compound & symmetry & system & functional & average outward displacement of the defect's nearest neighbors [Å] & maximum displacement of a host atom from its unrelaxed position [Å] \\
\hline
GaInScN$_{3}$ & No. 156 & neutral point defect $\mathrm{V_{Ga}}$ (site 1 of 2), supercell size: 36 atoms & DFT (r2SCAN) & 0.383 & 0.446 \\